Calculated properties

Ir(111), with a quarter layer of O in fcc hollows (2×2), surface Ir atom (bonded to O and 9 Ir, and to I of the adsorbate; 1.2 Å below the adsorbate-free surface's top heavy atom; one of 2 alike) beside reacted SiH2I2 (split into HISi (on Ir and O), OH (with O from the slab, with no bond to the surface) and I (on Ir)), coverage 0.98 per nm²
functional: r²SCAN ΔSCF on r²SCAN+rVV10 geometries
remark: its lab check passed, but had no case like this; other products may be lower
core-level Ir 4f7/2 binding energy (from the Fermi level, calibrated to one measured line): 60.65 eV
core-level Ir 4f7/2 binding-energy shift (relative to the substrate's own line): -0.15 eV
initial-state part of the Ir 4f7/2 shift (relative to the substrate's own line): -0.16 eV
final-state (screening) part of the Ir 4f7/2 shift (relative to the substrate's own line): 0.01 eV